According to r²SCAN+rVV10, Ta(100) [Im-3m] grown on Ni2B(101) [I4/mcm] has an ideal work of separation (W_sep) of 5.39 J m⁻², a shortest distance across the interface of 2.25 Å and a ΔΦ (Ta relative to Ni2B) of -0.95 eV. At the r²SCAN+rVV10 with HSE06 band edges level, 1L-MoTe2 supported on Ti(10-11) (remark: this method failed a lab check: a barrier's change between two contacts, against spectra) shows a Schottky barrier Φn of 0.647 eV and a Schottky barrier Φp of 0.729 eV. According to r²SCAN+rVV10, a Na(110) coating on diamond-type C(111) (remark: this method failed its lab check) has a separation work of 0.85 J m⁻², an adhesion work (no more than twice the surface energy of the metal) of 0.53 J m⁻² and a θc of 0 degrees. According to r2SCAN, Ti5Si3(0001)/Si(111) interface with Ge substituted for Si (1.95×10¹⁴ cm⁻²) (remark: another sort of site lies lower; an idealized interface; this method failed its lab check) has a Schottky barrier height for electrons of 0.48 eV and a p-type Schottky barrier height of 0.30 eV. According to r²SCAN+rVV10 with HSE06 band edges, the V2C(010) [Pbcn]/Ca3SnO(110) [Pm-3m] interface (remark: this method failed a lab check: a barrier's change between two metals on one substrate) has a Schottky barrier Φn of 0.54 eV and a Schottky barrier Φp of -0.30 eV. According to r²SCAN+rVV10 with HSE06 band edges, R-3m B13C2(0001) on R-3m Ba3P2O8(0001) (remark: this method failed a lab check: a barrier's change between two metals on one substrate) has a Schottky barrier Φn of 3.45 eV and a Schottky barrier Φp of 3.61 eV. At the r²SCAN with HSE06 band edges level, Pt3Mo deposited on amorphous ZrO2 (remark: a learned potential made the glass; doubtful) shows a Schottky barrier Φp of 3.129 eV. At the r2SCAN level, Ti3Ga on AlGaN2(0001) shows an interface energy E_int of -2.72 J m⁻².